First-principles data

r2SCAN meta-GGA predicts that orthorhombic Ba₃Ag₉Zn₂ intermetallic (space group Immm) has an ε′(633 nm) of -9.7 and an imaginary part of the dielectric constant at a wavelength of 633 nm of 12. r2SCAN meta-GGA predicts that Ti8CN4 (space group R-3m) has an ε′(633 nm) of 1.1 and an imaginary part of the dielectric constant at a wavelength of 633 nm of 20. r2SCAN meta-GGA predicts that tetragonal Fe₂Pd₃Ag intermetallic (space group P4/mmm) has an ε′(633 nm) of -7.1 and an imaginary part of the dielectric constant at a wavelength of 633 nm of 22. r2SCAN meta-GGA gives orthorhombic pentacopper silicide (space group Cmmm) an ε′(633 nm) of -10 and an imaginary part of the dielectric constant at a wavelength of 633 nm of 6.4. r2SCAN meta-GGA predicts that orthorhombic HfZr₂IrAu₂Al₃ (space group Amm2) has an ε′(633 nm) of 4.7 and an imaginary part of the dielectric constant at a wavelength of 633 nm of 20. r2SCAN meta-GGA predicts that tetragonal strontium magnesium platinum arsenide Sr₂MgPt₃As₄ (space group P4̄m2) has an ε′(633 nm) of -1.7 and an imaginary part of the dielectric constant at a wavelength of 633 nm of 7.2. r2SCAN meta-GGA gives tetragonal Sc₄ZrPt₅ intermetallic (space group P4/mmm) an ε′(633 nm) of -7.3 and an imaginary part of the dielectric constant at a wavelength of 633 nm of 7.9. r2SCAN meta-GGA predicts that tetragonal magnesium rhodium antimonide MgRh₂Sb (space group P4/mmm) has an ε′(633 nm) of 0.88 and an imaginary part of the dielectric constant at a wavelength of 633 nm of 16. r2SCAN meta-GGA gives tetragonal DyCu₄Al₈ intermetallic (space group I4/mmm) an ε′(633 nm) of -3.1 and an imaginary part of the dielectric constant at a wavelength of 633 nm of 33. r2SCAN meta-GGA predicts that rhombohedral Ta₅Nb₂Ni₆ intermetallic (space group R3̄m) has an ε′(633 nm) of -3.7 and an imaginary part of the dielectric constant at a wavelength of 633 nm of 23. r2SCAN meta-GGA predicts that monoclinic palladium phosphide Pd₅P₂ (space group C2/c) has an ε′(633 nm) of -2.8 and an imaginary part of the dielectric constant at a wavelength of 633 nm of 18. r2SCAN meta-GGA gives cubic lanthanum osmium oxide La₄Os₆O₁₉ (space group I23) an ε′(633 nm) of 4.9 and an imaginary part of the dielectric constant at a wavelength of 633 nm of 1.8. r2SCAN meta-GGA gives V2MoRh (space group Cmcm) an ε′(633 nm) of -2.4 and an imaginary part of the dielectric constant at a wavelength of 633 nm of 44. r2SCAN meta-GGA predicts that cubic Sr₃Ru₄Ga₄ intermetallic (space group I4̄3m) has an ε′(633 nm) of -7.4 and an imaginary part of the dielectric constant at a wavelength of 633 nm of 12. r2SCAN meta-GGA gives BaTiRhP2 (space group I-4m2) an ε′(633 nm) of 7.4 and an imaginary part of the dielectric constant at a wavelength of 633 nm of 6.9. r²SCAN+rVV10 gives monoclinic strontium lanthanum selenide SrLa₅Se₆ (space group C2/m) an ε′(633 nm) of 0.23 and an imaginary part of the dielectric constant at a wavelength of 633 nm of 2.9.